Computed values

[r2SCAN] YNbO₄ (yttrium orthoniobate) in P2/c, (010) face, t_film = 10.8 Å: ionization energy = 7.35 eV
[HSE06] Ba₃SnO in Imma, neutral V_O, 30-atom supercell, elemental reference states (remark: doubtful: it includes the strain energy of another functional's geometry): defect formation enthalpy ΔHf = 6.29 eV
[PBEsol] Hf₂WGa₂ in P4/mbm: average DOS within approximately ±0.4 eV of the Fermi level = 0.566 states/eV per atom
[rMS-RPBEl] L1₂-ordered Pt₃Ag, Rh_Ag, 1 out of 8: average DOS within approximately ±0.4 eV of the Fermi level = 0.992 states/eV per atom
[vdW-DF-C09] Ir (iridium) in R3̄m, (101̄1) face, t_film = 11.7 Å (remark: doubtful: it includes the strain energy of another functional's geometry): surface energy per unit area = 3.40 J m-2
[PBEsol] Ti₅Cu₃ in Im3̄m: Hill shear modulus = 24.54 GPa, VRH Young's modulus = 69.45 GPa, single-crystal elastic constant C11 = 153.5 GPa, single-crystal elastic constant C12 = 126.8 GPa, single-crystal elastic constant C44 = 36.87 GPa, maximum zone-centre phonon frequency ω_max of the modelled cell = 236.9 cm^-1
[r²SCAN+D3(BJ)] ZrTaSn₂Se₈ in P2/m: cell parameter a = 9.092 Å, cell length b = 3.720 Å, cell length c = 9.148 Å
[r2SCAN] CuBC₄N₄ (copper(I) tetracyanoborate) in P4̄3m, Ti_Cu, 1 out of 4 (remark: doubtful): max. atomic spin moment ms = 1.228 μB